Calculated properties

With transition-state theory on optB88-vdW//r2SCAN+rVV10 (no better than guessing on published processes), we obtain for the initial uptake of trihydrido(trimethylamine)aluminium with no inhibitor on pristine Ru(0001) compared to a-SiO2 with a surface OH density of 4.1 per nm² (precursor at 10 Pa) (remark: r2SCAN+rVV10 missed its lab check on sticking probabilities; first steps on ideal surfaces, not a film's selectivity; one patch of a glass that a learned potential made; the slab has a lower form; this approach missed its lab check on selectivity; uptake on Ru(0001) may be too high) a log10[uptake rate on Ru(0001) / uptake rate on SiO2] at 150 °C of 0.0, a log10[uptake rate on Ru(0001) / uptake rate on SiO2] at 250 °C of 0.0 and a log10[uptake rate on Ru(0001) / uptake rate on SiO2] at 350 °C of 0.0.